Calculated properties

formula, symmetry, system, theory, net unpaired spin inside the atomic Voronoi polyhedron [electrons], Nd↑ − Nd↓ in the atom's PAW sphere [electrons]
monoclinic HfO2, P21/c, "F on O's site next to Zr on Hf's site, charge 0, spin 1/2, on the O site with 3 Hf at a mean 2.08 Å, about C1 symmetry, nucleus: Hf with 7 O at 2.05 to 2.28 Å, 3.57 Å from the atom with the most spin", HSE06, 0.011, 0.010